Relaxed structures from a DFT study of these cases:
- an O vacancy with added NH near the interface of SiO2 on the polar faces of 4H-SiC
- an O vacancy near the interface of SiO2 on the polar faces of 4H-SiC

They can include metastable forms and reference structures, such as a clean host or a free molecule. Learned potentials proposed many of the starting structures, and made any amorphous part.

A periodic cell (C91H9NO62Si120), relaxed in r2SCAN:
283
Lattice="11.0972 0 0 -0.4268 11.089 0 -0.8096 0.6209 25.9901" pbc="T T T"
C 4.062 4.63 0.499
C 4.929 1.63 0.638
C 3.172 7.621 0.622
C 7.96 1.035 0.725
C 1.885 2.377 0.749
C 0.972 5.297 0.719
C 6.159 6.858 0.693
C 8.278 9.019 0.698
C 2.317 10.554 0.749
C 10.85 0.104 0.755
C 10.013 3.046 0.775
C 7.033 3.884 0.768
C 9.182 6.06 0.811
C 0.183 8.283 0.794
C 5.302 9.81 0.776
Si 3.624 2.893 1.227
Si 2.754 5.848 1.164
Si 6.595 2.169 1.338
Si 5.739 5.124 1.288
Si 7.854 7.314 1.349
Si 4.878 8.08 1.328
Si 1.895 8.812 1.336
Si 7.033 10.315 1.262
Si 1.459 0.656 1.371
Si 0.605 3.574 1.374
Si 8.737 4.311 1.384
Si -0.225 6.579 1.428
Si 9.984 9.492 1.372
Si 4.033 11.037 1.354
Si 9.632 1.359 1.485
C 2.751 5.838 3.117
C 1.468 0.663 3.25
C 6.594 2.145 3.225
C 3.62 2.893 3.154
C 5.729 5.106 3.186
C 7.876 7.313 3.228
C 4.879 8.066 3.209
C 1.905 8.799 3.223
C 7.034 10.306 3.182
C 4.034 11.031 3.232
C 9.602 1.382 3.319
C 0.619 3.604 3.252
C 8.736 4.35 3.255
C -0.221 6.566 3.28
C 10.001 9.515 3.251
Si 3.185 1.173 3.848
Si 5.31 3.381 3.834
Si 2.341 4.12 3.813
Si 7.438 5.588 3.848
Si 4.449 6.335 3.816
Si 1.497 7.066 3.844
Si 6.592 8.565 3.83
Si 6.171 0.423 3.852
Si 0.21 1.89 3.911
Si 8.298 2.626 3.882
Si 10.445 4.838 3.884
Si 9.582 7.798 3.882
Si 3.607 9.301 3.857
Si 0.62 10.021 3.872
Si 8.727 10.745 3.89
C 6.171 0.412 5.744
C 5.313 3.376 5.734
C 2.344 4.121 5.725
C 7.443 5.59 5.738
C 4.454 6.338 5.72
C 1.494 7.068 5.739
C 6.591 8.56 5.729
C 3.185 1.168 5.75
C 0.201 1.893 5.784
C 8.298 2.626 5.761
C 10.444 4.844 5.762
C 9.586 7.802 5.763
C 3.608 9.298 5.751
C 0.623 10.024 5.766
C 8.726 10.75 5.77
Si 1.482 0.664 6.396
Si 9.58 1.391 6.38
Si 6.586 2.133 6.371
Si 3.613 2.888 6.38
Si 0.641 3.624 6.375
Si 8.729 4.356 6.367
Si 5.73 5.106 6.355
Si 2.764 5.839 6.377
Si -0.215 6.573 6.367
Si 7.865 7.322 6.358
Si 4.885 8.061 6.365
Si 1.909 8.793 6.383
Si 10.012 9.527 6.393
Si 7.016 10.273 6.389
Si 4.038 11.021 6.383
C 8.733 4.355 8.243
C 5.727 5.11 8.238
C -0.211 6.578 8.243
C 7.863 7.328 8.233
C 1.48 0.668 8.284
C 9.579 1.389 8.251
C 6.582 2.125 8.252
C 3.614 2.884 8.278
C 0.646 3.625 8.253
C 2.761 5.839 8.275
C 4.888 8.06 8.26
C 1.909 8.792 8.272
C 10.014 9.532 8.276
C 7.016 10.276 8.279
C 4.035 11.017 8.278
Si 10.04 3.104 8.848
Si 6.994 3.857 8.833
Si 9.163 6.111 8.826
Si 7.875 0.915 8.91
Si 4.883 1.649 8.933
Si 1.911 2.398 8.921
Si 4.036 4.606 8.915
Si 1.055 5.343 8.908
Si 6.166 6.829 8.888
Si 3.191 7.563 8.915
Si 0.201 8.298 8.899
Si 8.299 9.042 8.899
Si 5.31 9.781 8.917
Si 2.33 10.519 8.909
Si -0.663 11.263 8.905
C 10.051 3.094 10.709
C 6.986 3.851 10.681
C 9.163 6.118 10.677
C 7.878 0.921 10.816
C 1.908 2.406 10.827
C 4.04 4.607 10.824
C 1.055 5.339 10.819
C 6.168 6.828 10.788
C 3.196 7.566 10.823
C 0.198 8.292 10.791
C 8.3 9.04 10.79
C 5.311 9.782 10.818
C 2.323 10.52 10.792
C -0.667 11.271 10.797
C 4.879 1.648 10.856
Si 8.732 4.353 11.106
Si 1.473 0.671 11.411
Si 9.585 1.423 11.449
Si 6.605 2.165 11.443
Si 5.773 5.09 11.396
Si -0.254 6.557 11.398
Si 7.883 7.299 11.394
Si 1.9 8.799 11.423
Si 10.016 9.539 11.397
Si 7.025 10.276 11.435
Si 3.604 2.896 11.498
Si 0.605 3.618 11.456
Si 2.768 5.841 11.457
Si 4.905 8.062 11.467
Si 4.017 10.995 11.471
C 8.74 4.339 12.831
C 1.476 0.675 13.271
C 5.815 5.079 13.282
C -0.28 6.527 13.301
C 7.902 7.271 13.301
C 1.884 8.794 13.302
C 10.021 9.553 13.268
C 7.031 10.275 13.309
C 9.582 1.45 13.427
C 6.62 2.184 13.354
C 0.566 3.622 13.412
C 2.786 5.856 13.367
C 4.924 8.057 13.418
C 4.009 10.976 13.369
C 3.584 2.916 13.463
Si 7.636 5.434 13.808
Si 9.604 7.809 13.847
Si 8.345 2.87 13.875
Si 10.196 4.786 13.857
Si 4.557 6.3 13.932
Si 1.424 7.071 13.9
Si 0.622 10.044 13.891
Si 8.726 10.775 13.925
Si 6.165 0.429 13.978
Si 3.173 1.139 13.964
Si 0.222 1.87 13.993
Si 5.352 3.4 13.963
Si 2.249 4.189 14.042
Si 6.667 8.545 13.964
Si 3.565 9.23 14.037
C 8.717 4.397 15.155
H 1.259 7.144 15.347
O 9.558 7.924 15.488
O 0.677 10.211 15.543
N 6.05 0.385 15.598
O 2.947 1.04 15.6
O 5.497 3.614 15.608
O 4.787 6.163 15.57
O 7.002 8.597 15.622
O 8.777 10.51 15.563
O 0.412 1.658 15.66
O 1.989 4.475 15.664
O 3.343 8.93 15.667
Si 8.534 9.005 16.128
Si 1.524 0.553 16.223
H 8.698 4.436 16.243
Si 5.171 4.905 16.53
H 6.161 10.032 16.753
Si 6.111 0.961 17.077
H 10.307 1.738 17.054
Si 2.382 5.128 17.099
O 2.431 6.745 17.105
Si 3.049 8.244 17.114
O 3.863 4.565 17.425
O 7.312 1.954 17.463
O 6.26 5.272 17.668
O 8.748 8.962 17.707
O 6.09 10.316 17.714
O 1.214 11.514 17.831
O 4.807 1.418 17.916
O 9.911 1.503 17.906
O 4.493 8.172 17.861
O 2.057 9.102 18.065
O 1.464 4.602 18.325
Si 8.571 2.194 18.438
O 8.773 3.801 18.608
O 8.961 6.507 18.749
Si 5.563 9.025 18.677
Si 1.473 10.336 18.938
Si 8.402 8.011 18.961
O 6.778 8.058 19.071
Si 4.481 2.269 19.262
O 2.912 2.622 19.321
Si 5.853 5.078 19.264
O 5.415 3.542 19.477
Si 8.69 5.115 19.549
Si 1.814 3.743 19.666
H 4.818 6.005 19.71
O 0.066 10.047 19.671
O 8.155 1.444 19.813
O 4.966 9.759 19.944
O 0.447 3.061 20.204
O 7.196 5.267 20.15
O 2.527 10.646 20.16
O 9.025 8.653 20.289
O 4.861 1.282 20.478
O 9.751 4.938 20.747
Si 4.046 10.83 20.721
Si -1.002 9.731 20.841
O 2.395 4.682 20.882
Si 8.663 1.183 21.319
Si -0.561 3.65 21.345
O 9.28 11.031 21.354
O 9.477 2.518 21.762
O 1.036 6.719 21.765
O -0.234 9.045 22.088
O 7.341 0.918 22.233
Si 1.636 5.271 22.195
O 4.525 10.625 22.253
O 0.401 4.237 22.532
Si 0.182 7.655 22.773
Si 5.616 11.51 23.093
O 9.951 6.815 23.21
O 2.534 5.532 23.512
O 5.206 1.562 23.833
O 8.837 4.458 24.09
O 1.134 7.926 24.058
O 4.094 3.698 24.21
O 9.769 2.027 24.315
O 5.085 5.984 24.306
O 3.935 8.174 24.263
O 6.676 8.245 24.268
O 2.392 10.115 24.328
O 8.706 10.371 24.326
O 6.158 10.651 24.333
O -0.002 11.226 24.326
O 2.611 1.582 24.359
Si 9.585 5.879 24.47
Si 3.68 5.177 24.607
Si 4.062 2.205 24.748
Si 5.322 7.508 24.817
Si 2.444 8.56 24.767
Si 7.319 9.662 24.84
Si 1.497 11.314 24.899
Si 9.633 11.619 24.884
Si 8.8 3.119 25.039
O 7.445 2.139 25.315
O -0.096 5.668 25.278
O 8.536 6.756 25.351
H 0.994 3.009 25.644
H 6.257 4.494 25.664
H -0.646 8.858 25.689
H 4.458 10.441 25.674

A periodic cell (C91H9NO62Si120, charge +1, net moment 1 μB), relaxed in r2SCAN:
283
Lattice="11.0972 0 0 -0.4268 11.089 0 -0.8096 0.6209 25.9901" pbc="T T T"
C 4.057 4.638 0.503
C 4.928 1.638 0.645
C 3.168 7.626 0.625
C 7.958 1.042 0.731
C 0.969 5.303 0.722
C 6.156 6.864 0.696
C 8.275 9.027 0.698
C 10.848 0.113 0.756
C 1.883 2.383 0.754
C 10.011 3.053 0.778
C 7.03 3.891 0.772
C 9.18 6.067 0.811
C 0.181 8.29 0.798
C 5.301 9.817 0.778
C 2.315 10.561 0.752
Si 3.622 2.9 1.229
Si 2.75 5.855 1.165
Si 6.593 2.176 1.342
Si 5.736 5.131 1.288
Si 7.851 7.322 1.347
Si 4.875 8.086 1.328
Si 1.893 8.819 1.336
Si 7.031 10.322 1.263
Si 1.456 0.662 1.371
Si 0.602 3.58 1.376
Si 8.734 4.318 1.384
Si -0.228 6.586 1.429
Si 9.981 9.5 1.37
Si 4.03 11.044 1.355
Si 9.63 1.366 1.488
C 2.747 5.843 3.123
C 6.592 2.151 3.232
C 3.616 2.899 3.16
C 5.726 5.111 3.192
C 7.873 7.319 3.232
C 4.876 8.071 3.214
C 1.902 8.805 3.228
C 7.031 10.311 3.188
C 4.032 11.036 3.237
C 1.465 0.668 3.255
C 9.599 1.388 3.325
C 0.615 3.609 3.258
C 8.733 4.356 3.259
C -0.225 6.572 3.285
C 9.997 9.521 3.255
Si 3.181 1.178 3.849
Si 5.307 3.386 3.836
Si 2.337 4.126 3.815
Si 7.435 5.594 3.849
Si 4.446 6.34 3.817
Si 1.494 7.072 3.845
Si 6.589 8.57 3.831
Si 6.168 0.428 3.853
Si 0.207 1.895 3.913
Si 8.296 2.632 3.884
Si 10.442 4.843 3.886
Si 9.579 7.804 3.882
Si 3.604 9.306 3.858
Si 0.616 10.026 3.873
Si 8.724 10.751 3.891
C 5.31 3.379 5.742
C 2.339 4.124 5.732
C 7.439 5.594 5.746
C 4.451 6.341 5.727
C 1.49 7.072 5.746
C 6.588 8.564 5.735
C 6.167 0.416 5.751
C 3.18 1.172 5.757
C 0.197 1.897 5.792
C 8.295 2.631 5.769
C 10.439 4.849 5.77
C 9.582 7.806 5.77
C 3.604 9.302 5.757
C 0.618 10.029 5.772
C 8.722 10.754 5.777
Si 1.478 0.668 6.397
Si 9.576 1.395 6.383
Si 6.584 2.137 6.372
Si 3.609 2.892 6.379
Si 0.636 3.628 6.377
Si 8.724 4.36 6.371
Si 5.727 5.109 6.357
Si 2.759 5.843 6.376
Si -0.22 6.577 6.369
Si 7.862 7.326 6.36
Si 4.882 8.065 6.364
Si 1.904 8.797 6.382
Si 10.008 9.531 6.395
Si 7.013 10.277 6.389
Si 4.034 11.026 6.382
C 5.725 5.109 8.248
C 7.861 7.331 8.243
C 1.474 0.671 8.293
C 9.574 1.391 8.262
C 6.58 2.127 8.261
C 3.61 2.887 8.285
C 0.64 3.628 8.262
C 8.728 4.357 8.256
C 2.756 5.841 8.281
C -0.216 6.582 8.252
C 4.884 8.062 8.266
C 1.903 8.796 8.28
C 10.009 9.535 8.287
C 7.013 10.28 8.288
C 4.031 11.022 8.287
Si 6.99 3.855 8.843
Si 9.16 6.112 8.832
Si 7.871 0.918 8.915
Si 4.881 1.656 8.929
Si 1.906 2.401 8.922
Si 10.036 3.106 8.854
Si 4.031 4.609 8.914
Si 1.049 5.346 8.91
Si 6.163 6.829 8.885
Si 3.185 7.565 8.909
Si 0.195 8.3 8.903
Si 8.294 9.045 8.903
Si 5.307 9.783 8.911
Si 2.325 10.523 8.906
Si -0.669 11.266 8.909
C 10.047 3.093 10.722
C 6.982 3.842 10.703
C 9.159 6.115 10.688
C 7.874 0.921 10.837
C 1.904 2.408 10.836
C 4.035 4.61 10.829
C 1.048 5.342 10.828
C 6.166 6.825 10.791
C 3.189 7.567 10.825
C 0.19 8.294 10.806
C 8.294 9.042 10.809
C 5.307 9.784 10.823
C 2.318 10.523 10.803
C -0.674 11.272 10.808
C 4.878 1.658 10.866
Si 8.729 4.35 11.117
Si 1.465 0.675 11.41
Si 5.768 5.088 11.396
Si -0.261 6.558 11.408
Si 7.88 7.295 11.397
Si 4.902 8.055 11.445
Si 1.894 8.798 11.415
Si 10.01 9.543 11.409
Si 7.017 10.278 11.437
Si 4.018 11.009 11.44
Si 9.583 1.424 11.461
Si 6.602 2.157 11.466
Si 3.596 2.904 11.498
Si 0.6 3.62 11.461
Si 2.76 5.841 11.454
C 8.732 4.33 12.844
C 1.467 0.675 13.275
C 5.812 5.073 13.283
C -0.289 6.531 13.32
C 7.898 7.262 13.301
C 1.877 8.793 13.318
C 10.014 9.554 13.289
C 7.024 10.26 13.337
C 6.611 2.158 13.434
C 0.561 3.625 13.424
C 2.78 5.857 13.368
C 4.916 8.051 13.406
C 3.998 10.993 13.36
C 9.579 1.448 13.453
C 3.577 2.922 13.472
Si 7.633 5.43 13.818
Si 8.353 2.874 13.912
Si 10.189 4.787 13.872
Si 4.55 6.289 13.927
Si 1.417 7.06 13.907
Si 9.591 7.811 13.872
Si 3.567 9.24 13.913
Si 0.611 10.05 13.906
Si 6.154 0.392 13.976
Si 3.147 1.156 13.954
Si 0.22 1.875 14.004
Si 5.339 3.41 13.984
Si 6.665 8.513 13.974
Si 8.728 10.775 13.954
Si 2.24 4.197 14.052
C 8.716 4.406 15.173
H 1.278 7.178 15.356
O 9.526 7.944 15.506
O 2.975 1.012 15.595
O 5.493 3.63 15.618
O 4.795 6.184 15.562
O 6.968 8.557 15.614
O 0.698 10.205 15.557
O 8.711 10.512 15.589
O 0.442 1.66 15.667
O 1.988 4.511 15.671
O 3.517 9.167 15.728
N 5.423 11.165 15.662
H 4.265 9.871 15.922
Si 1.541 0.552 16.236
Si 8.468 8.997 16.158
H 8.698 4.451 16.259
Si 5.189 4.932 16.535
H 10.386 1.752 17.093
Si 2.402 5.157 17.103
O 2.486 6.798 17.064
Si 6.202 0.699 17.232
Si 3.114 8.263 17.225
O 7.424 1.751 17.279
O 3.878 4.603 17.423
O 6.273 5.304 17.667
O 8.707 8.942 17.729
O 1.666 0.432 17.837
O 4.859 1.414 17.794
O 4.593 8.226 17.819
O 9.986 1.508 17.939
O 6.148 10.416 18.031
O 2.111 9.142 18.101
O 1.504 4.646 18.341
Si 8.579 2.138 18.369
O 8.693 3.759 18.496
O 8.935 6.459 18.686
Si 5.611 9.069 18.762
Si 8.395 7.96 18.973
Si 1.464 10.367 18.978
Si 4.536 2.219 19.177
O 6.783 8.044 19.157
O 2.981 2.631 19.268
Si 5.881 5.036 19.264
O 5.493 3.475 19.392
Si 8.693 5.056 19.477
O 0.046 10.033 19.645
Si 1.876 3.738 19.659
H 4.824 5.921 19.742
O 8.124 1.448 19.761
O 4.792 9.539 20.049
O 7.225 5.216 20.143
O 0.525 3.012 20.176
O 2.478 10.697 20.21
O 4.941 1.174 20.332
O 9.088 8.547 20.289
O 9.796 4.858 20.627
Si 4.027 10.781 20.733
Si 10.088 9.691 20.83
O 2.433 4.673 20.884
Si 8.646 1.164 21.266
Si -0.519 3.599 21.288
O 9.217 10.972 21.288
O 9.521 2.463 21.701
O 1.038 6.71 21.751
O -0.217 9.049 22.084
O 7.333 0.937 22.203
Si 1.641 5.263 22.183
O 4.5 10.685 22.271
O 0.405 4.22 22.486
Si 0.19 7.649 22.766
Si 5.623 11.542 23.094
O 9.957 6.81 23.201
O 2.521 5.529 23.512
O 5.232 1.6 23.845
O 8.833 4.465 24.092
O 1.139 7.917 24.053
O 4.084 3.708 24.216
O 9.762 2.036 24.306
O 5.076 5.992 24.308
O 3.933 8.184 24.265
O 6.672 8.255 24.271
O 2.382 10.116 24.328
O 8.71 10.377 24.326
O 6.167 10.666 24.32
O -0.002 11.244 24.325
O 2.624 1.58 24.359
Si 9.583 5.885 24.469
Si 3.671 5.186 24.609
Si 4.068 2.216 24.754
Si 5.319 7.516 24.817
Si 2.44 8.563 24.767
Si 7.319 9.672 24.837
Si 1.497 11.32 24.899
Si 9.63 11.631 24.881
Si 8.798 3.127 25.04
O 7.448 2.141 25.323
O -0.099 5.671 25.281
O 8.539 6.768 25.351
H 0.993 3.016 25.648
H 6.252 4.5 25.667
H -0.649 8.864 25.692
H 4.457 10.447 25.676

A periodic cell (C91H9NO62Si120, charge +1, net moment 1 μB), relaxed in r2SCAN:
283
Lattice="11.0972 0 0 -0.4268 11.089 0 -0.8096 0.6209 25.9901" pbc="T T T"
C 4.063 4.627 0.497
C 4.931 1.626 0.639
C 3.174 7.62 0.622
C 7.96 1.034 0.727
C 0.973 5.295 0.72
C 6.16 6.856 0.694
C 8.28 9.017 0.702
C 10.851 0.104 0.756
C 1.886 2.376 0.752
C 10.014 3.044 0.774
C 7.034 3.883 0.77
C 9.184 6.059 0.812
C 0.185 8.282 0.797
C 5.304 9.809 0.779
C 2.318 10.553 0.751
Si 3.626 2.891 1.227
Si 2.756 5.847 1.161
Si 6.596 2.168 1.339
Si 5.74 5.123 1.288
Si 4.88 8.079 1.328
Si 1.897 8.812 1.337
Si 7.035 10.314 1.262
Si 1.46 0.655 1.371
Si 0.606 3.572 1.374
Si 8.738 4.31 1.384
Si -0.223 6.578 1.429
Si 7.855 7.312 1.35
Si 9.986 9.492 1.373
Si 4.034 11.035 1.355
Si 9.633 1.358 1.485
C 2.753 5.838 3.118
C 6.596 2.146 3.228
C 3.622 2.893 3.156
C 5.731 5.106 3.189
C 7.878 7.313 3.232
C 4.881 8.066 3.212
C 1.907 8.8 3.226
C 7.036 10.306 3.185
C 4.036 11.031 3.235
C 1.47 0.663 3.253
C 9.604 1.383 3.322
C 0.62 3.604 3.254
C 8.738 4.351 3.257
C -0.219 6.567 3.283
C 10.003 9.516 3.254
Si 3.187 1.174 3.848
Si 5.312 3.382 3.834
Si 2.343 4.121 3.812
Si 7.44 5.589 3.848
Si 4.451 6.336 3.816
Si 1.499 7.067 3.844
Si 6.594 8.566 3.83
Si 6.173 0.424 3.852
Si 0.212 1.891 3.911
Si 8.3 2.627 3.882
Si 10.447 4.839 3.884
Si 9.585 7.799 3.882
Si 3.609 9.302 3.857
Si 0.622 10.022 3.873
Si 8.729 10.746 3.89
C 6.173 0.414 5.748
C 5.316 3.378 5.738
C 2.346 4.123 5.728
C 7.445 5.593 5.742
C 4.457 6.34 5.724
C 1.496 7.07 5.744
C 6.593 8.562 5.732
C 3.187 1.171 5.754
C 0.204 1.895 5.788
C 8.3 2.629 5.765
C 10.446 4.847 5.766
C 9.588 7.804 5.767
C 3.611 9.301 5.755
C 0.625 10.027 5.77
C 8.728 10.752 5.774
Si 1.485 0.667 6.395
Si 9.583 1.393 6.378
Si 6.589 2.136 6.369
Si 3.616 2.891 6.378
Si 0.643 3.627 6.375
Si 8.731 4.359 6.366
Si 5.732 5.109 6.354
Si 2.766 5.842 6.376
Si -0.213 6.576 6.367
Si 7.868 7.325 6.357
Si 4.888 8.064 6.364
Si 1.911 8.795 6.382
Si 10.015 9.53 6.392
Si 7.019 10.275 6.387
Si 4.04 11.024 6.381
C 8.736 4.361 8.249
C 5.73 5.114 8.244
C -0.209 6.583 8.249
C 7.866 7.333 8.238
C 1.483 0.672 8.29
C 9.583 1.393 8.255
C 6.586 2.13 8.257
C 3.617 2.888 8.283
C 0.649 3.629 8.258
C 2.764 5.843 8.28
C 4.891 8.064 8.265
C 1.911 8.797 8.278
C 10.017 9.537 8.282
C 7.02 10.28 8.283
C 4.038 11.021 8.283
Si 10.044 3.11 8.846
Si 6.998 3.863 8.831
Si 9.166 6.118 8.827
Si 7.88 0.92 8.904
Si 4.886 1.654 8.929
Si 1.914 2.403 8.921
Si 4.038 4.61 8.915
Si 1.057 5.348 8.908
Si 6.168 6.833 8.887
Si 3.193 7.567 8.914
Si 0.203 8.303 8.9
Si 8.303 9.046 8.897
Si 5.313 9.785 8.912
Si 2.334 10.524 8.909
Si -0.659 11.268 8.904
C 10.054 3.102 10.713
C 6.99 3.86 10.688
C 9.164 6.128 10.683
C 7.884 0.928 10.819
C 1.913 2.412 10.834
C 4.042 4.612 10.831
C 1.056 5.347 10.824
C 6.17 6.834 10.794
C 3.197 7.572 10.828
C 0.2 8.3 10.798
C 8.304 9.047 10.798
C 5.316 9.787 10.823
C 2.327 10.526 10.804
C -0.662 11.278 10.803
C 4.884 1.653 10.866
Si 8.737 4.362 11.105
Si 1.477 0.68 11.415
Si 9.593 1.432 11.445
Si 6.613 2.174 11.424
Si 5.773 5.097 11.397
Si -0.252 6.566 11.398
Si 7.883 7.307 11.396
Si 1.902 8.803 11.425
Si 10.021 9.547 11.398
Si 7.03 10.283 11.423
Si 3.606 2.904 11.501
Si 0.608 3.626 11.455
Si 2.768 5.847 11.458
Si 4.905 8.066 11.462
Si 4.022 10.997 11.459
C 8.743 4.357 12.833
C 1.482 0.682 13.279
C 5.817 5.088 13.288
C -0.282 6.539 13.306
C 7.898 7.286 13.316
C 1.882 8.8 13.311
C 10.022 9.563 13.276
C 7.033 10.29 13.317
C 9.59 1.463 13.431
C 6.635 2.214 13.36
C 0.568 3.631 13.413
C 2.787 5.864 13.372
C 4.923 8.064 13.421
C 4.002 10.971 13.388
C 3.589 2.922 13.476
Si 7.637 5.443 13.816
Si 9.603 7.819 13.85
Si 6.167 0.448 13.889
Si 8.367 2.89 13.879
Si 10.202 4.799 13.86
Si 4.555 6.306 13.935
Si 1.421 7.075 13.904
Si 0.623 10.052 13.899
Si 8.741 10.793 13.924
Si 3.169 1.153 13.98
Si 0.231 1.882 14
Si 5.348 3.419 13.981
Si 2.248 4.196 14.045
Si 6.66 8.553 13.957
Si 3.557 9.216 14.043
C 8.724 4.407 15.16
H 1.25 7.159 15.349
N 5.943 0.668 15.525
O 9.537 7.937 15.495
O 2.96 1.024 15.617
O 5.506 3.643 15.622
O 4.79 6.192 15.574
O 6.974 8.679 15.642
O 0.672 10.215 15.552
O 8.764 10.542 15.57
O 0.426 1.668 15.668
O 1.98 4.47 15.664
O 3.38 8.951 15.691
Si 8.548 9.034 16.138
Si 1.525 0.554 16.238
H 8.706 4.441 16.247
Si 5.164 4.935 16.539
H 6.263 9.76 16.661
Si 6.117 0.856 17.148
H 10.361 1.783 17.088
Si 2.365 5.127 17.098
O 2.402 6.744 17.085
Si 3.018 8.237 17.123
O 7.371 1.798 17.408
O 3.853 4.586 17.423
O 6.007 10.228 17.527
O 6.245 5.311 17.679
O 8.726 8.981 17.718
O 1.643 0.426 17.843
O 9.956 1.522 17.928
O 4.438 8.138 17.922
O 4.842 1.281 18.015
O 2.017 9.098 18.05
O 1.445 4.605 18.32
Si 8.584 2.161 18.435
O 8.694 3.778 18.572
O 8.921 6.495 18.722
Si 5.529 9.015 18.669
Si 1.458 10.328 18.947
Si 8.39 8.003 18.963
O 6.761 8.082 19.06
Si 4.471 2.248 19.291
O 2.915 2.635 19.257
Si 5.845 5.053 19.269
O 5.459 3.49 19.401
Si 8.667 5.094 19.525
Si 1.808 3.736 19.654
H 4.785 5.933 19.749
O 0.05 10.044 19.672
O 8.14 1.41 19.797
O 5.02 9.915 19.852
O 0.453 3.031 20.19
O 7.184 5.254 20.155
O 2.531 10.607 20.159
O 9.024 8.628 20.288
O 4.767 1.332 20.578
O 9.757 4.907 20.69
Si 4.034 10.848 20.737
O 2.395 4.66 20.873
Si 10.088 9.713 20.85
Si 8.649 1.164 21.315
Si -0.561 3.629 21.324
O 9.261 11.008 21.35
O 9.466 2.503 21.733
O 1.042 6.703 21.761
O -0.231 9.028 22.085
O 7.325 0.907 22.22
Si 1.635 5.252 22.19
O 4.551 10.568 22.24
O 0.391 4.223 22.51
Si 0.19 7.639 22.775
Si 5.614 11.485 23.095
O 9.957 6.801 23.206
O 2.534 5.5 23.507
O 5.18 1.527 23.818
O 8.836 4.454 24.088
O 1.146 7.916 24.053
O 4.124 3.691 24.214
O 9.756 2.02 24.306
O 5.081 5.986 24.302
O 3.939 8.18 24.263
O 6.679 8.24 24.269
O 2.389 10.117 24.325
O 8.71 10.363 24.326
O 6.166 10.645 24.338
O -0.003 11.228 24.324
O 2.603 1.589 24.364
Si 9.585 5.873 24.473
Si 3.686 5.166 24.606
Si 4.062 2.197 24.748
Si 5.323 7.508 24.818
Si 2.448 8.563 24.768
Si 7.326 9.653 24.844
Si 1.495 11.316 24.901
Si 9.632 11.617 24.884
Si 8.794 3.116 25.038
O 7.436 2.14 25.315
O -0.094 5.664 25.278
O 8.54 6.756 25.352
H 0.995 3.008 25.647
H 6.257 4.493 25.666
H -0.644 8.857 25.692
H 4.458 10.44 25.677
